Calculated properties

[PET-OMat-S (machine-learned potential)] AgSbSn in R-3m (remark: doubtful: it relaxed to a cell whose proportions differ from the given one's by over 8%; without LO-TO splitting): ω_max(Γ) = 121 1/cm
[rev-vdW-DF2] GeSi4C in P3m1: N(E) within ~0.4 eV of E_F = 0.250 states/eV per atom